First-principles data

Calculations on near-interfacial O_i defect in an a-HfO$_2$/a-InGaZnO$_4$ stack (0.7 Å into the amorphous InGaZnO$_4$ layer from interface #2, charge-+1 geometry bonded to 1 Hf + 1 In + 1 O, charge--2 geometry bonded to 2 Hf + 1 In) with TASK (remark: one site in one model; shallow levels aren't counted; the defect moves or rebonds away from this site) yield a thermodynamically stable charge state with E$_F$ at the valence band maximum of amorphous InGaZnO$_4$ of 1 e and a q at E$_F$ = E$_{CBM}$ of amorphous InGaZnO$_4$ of -2 e.
With r²SCAN, we obtain for an O vacancy with added NH near the interface of amorphous Al2O3 on amorphous InGaZnO4 (0.2 Å into the amorphous InGaZnO4 from interface 1) (remark: one site in one model; shallow levels aren't counted; the passivant doesn't stay bonded at the defect; the defect moves or rebonds away from this site; includes a wider rearrangement of the stack; a more oxidized form may be more stable) a thermodynamically stable charge state with E$_F$ at the valence band maximum of amorphous InGaZnO$_4$ of 6 e.
Calculations on a single oxygen vacancy with an added SH unit near the amorphous SiO$_2$/amorphous InGaZnO$_4$ heterointerface (d$_{int}$ = 0.8 Å (in a-InGaZnO$_4$, from interface #1)) with HSE06 (remark: one site in one model; shallow levels aren't counted; the passivant doesn't stay bonded at the defect; includes a wider rearrangement of the stack; a more oxidized form may be more stable) yield a thermodynamically stable charge state with E$_F$ at the valence band maximum of amorphous InGaZnO$_4$ of 6 e and a q at E$_F$ = E$_{CBM}$ of amorphous InGaZnO$_4$ of 1 e.